DFT results

A pair made of an O interstitial defect and O at the N position in beta-trisilicon tetranitride [No. 176] (charge -1, Cs symmetry) was studied in HSE06 at r2SCAN's lattice (remark: the structure may be metastable in r2SCAN), where its mean O–Si distance over 2 neighbors of the defect O with the longer nearest-Si distance equals 1.642 Å and its defect bond length d_O-Si (shortest) equals 1.602 Å.

Within LAK, Mo6AgSe8 [No. 148] (r2SCAN structure) is found to have a ballistic-limit conductance per cross-sectional area, current crossing the (0001) plane of 0.201 ×10¹⁵ S/m², a ballistic-limit conductance per cross-sectional area, current crossing the (10-10) plane of 0.183 ×10¹⁵ S/m², a ballistic-limit conductance per cross-sectional area, current crossing the (11-20) plane of 0.180 ×10¹⁵ S/m² and a ballistic-limit conductance per cross-sectional area, current crossing the (10-11) plane of 0.183 ×10¹⁵ S/m².

tBuNHNH2 adsorbed on hydroxylated α-Al2O3(0001), with 15.3 bridging OH per nm² (coverage 0.73 per nm², intact) was studied in r2SCAN+rVV10, where its net Bader charge of the adsorbate equals 0.03 e and its adsorption-induced vacuum level shift equals -0.29 eV.

Within transition-state theory on r2SCAN+rVV10, the reaction O-[C5H13O2Si]* + MoOCl4 → O-MoOCl3* + [C5H13O2Si]Cl at a full inhibitor layer of trimethoxy(propyl)silane (bound by Si(nPr)(OMe)3 + H* → SiC5H13O2* + CH4O; 2.8 per nm²) on amorphous SiO2 with 4.1 OH per nm² (1.45 nm² cell, gas at 10 Pa) (remark: not checked against measurements; one patch of a glass that a learned potential made; the slab has a lower form; with estimated vibrations) is found to have a log10 of the net rate per site in s⁻¹ at 250 °C, ignoring competing reactions of -14.7, a log10 of the net rate per site in s⁻¹ at 400 °C, ignoring competing reactions of -11.6 and a log10 of the net rate per site in s⁻¹ at 550 °C, ignoring competing reactions of -9.7.